DFT results

Formula	Space group	Case	Method	Remark	ω$_{max}$(Γ) [cm-1]
monoclinic MgHgW$_{2}$O$_{8}$	P2	-	CHGNet 0.3.0 (machine-learned potential)	without LO-TO splitting	783
CoN	F-43m	-3.6% uniaxial strain along [111], other dimensions held	PET-OMAD-S (machine-learned potential)	without LO-TO splitting	676
rhombohedral SnC$_{7}$	R3	-	GFN1-xTB (tight binding)	without LO-TO splitting	1140
CdCl2-type NiCl2	R-3m	-1% biaxial strain in the (0001) plane	rev-vdW-DF2	without LO-TO splitting	263